DFT results

According to DFT (PBEsol), rock-salt BaS (Fm-3m) (+2.4% biaxial strain in the (111) plane) has a softest optical mode frequency at q = 0 (negative if unstable) of 134.2 1/cm, a relative permittivity εr (electronic contribution, averaged over directions) of 4.952, an orientationally averaged refractive index in the long-wavelength limit of 2.225 and a refractive index difference ne − no of -0.021. When unstrained BaS (Fm-3m) is measured, the refractive index is 2.155 (at 589 nm, 298 K). When unstrained BaS (rock-salt, Fm-3m) is measured, the electronic permittivity is 4.64.
At the N12 level, Mo₆Co₇ intermetallic (R3̄m) (under 3 GPa pressure) shows a magnetization M of 0.1 μB per atom.
At the r2SCAN meta-GGA level, MgSnGeO5 (C2/c) shows a calculated minimum direct energy gap of 2.797 eV.
At the EAM (force field) level, WCo₇ intermetallic (Fm3̄m) shows an average volume per atom of 12 Å3/atom.